Computed values

BaSrAgSbO₆ (I4̄, tetragonal) by HSE06 → bulk modulus 118 GPa
Ta3TiNb10Pd2 (Pmmm) by PET-MAD-S 1.6 (machine-learned potential) → bulk modulus 144 GPa
LaPd4Sn6 (I-42m) by PBEsol → bulk modulus 94 GPa
CsKNa₂Mg₄Bi₄ (I4mm, tetragonal) by PBEsol → bulk modulus 17 GPa
NaSiGe5 (Cmc21) by PBEsol (remark: doubtful: the k-mesh, or the interpolation on it, may be too coarse) → bulk modulus 46 GPa
cubic calcium metasilicate perovskite (Pm3̄m, cubic) by MACE-MPA-0 (machine-learned potential) → bulk modulus 225 GPa; vs measured: bulk modulus = 232 GPa (perovskite, X-ray diffraction compression)
Zr₂TiRh₃ (Immm, orthorhombic) by PBEsol → bulk modulus 186 GPa
Ta₂NbW₃Mo₆ (Immm, orthorhombic) by PBEsol → bulk modulus 273 GPa
Ba₂PbF₆ (Immm, orthorhombic) by r2SCAN → bulk modulus 67 GPa
Fe₃Pt₂Pd₂Ni₃ (P4mm, tetragonal) by EAM (force field) (remark: doubtful: it relaxed to a cell whose proportions differ from the given one's by over 8%) → bulk modulus 178 GPa
FePd2Ni6 (C2/m) by EAM (force field) → bulk modulus 151 GPa
MgHg₂Se₃ (Cm, monoclinic) by r2SCAN → bulk modulus 50 GPa